Calculated properties

| Compound | Symmetry | System | Method | E_f [eV per atom] |
|---|---|---|---|---|
| GeAs2Te4 | R-3m | R-3m order with 20% unlike pairs | rev-vdW-DF2 | -0.04 |
| Cr₄Zn₂CN | #164 | - | PET-OMat-S (machine-learned potential) | -0.15 |